Computed values

LaYBi₂O₄Se₂ (Amm2, No. 38) / HSE06 hybrid DFT / computed E_g 2.05 eV